DFT results

ωB97X-D3(BJ) run on gas-phase protonolysis TS for CrO2Cl2 + CH3OH → CrO2(CH3O)Cl + HCl, singlet path finished: r_H–Cl (forming bond) = 1.54 Å, MBO of the forming H–Cl bond = 0.54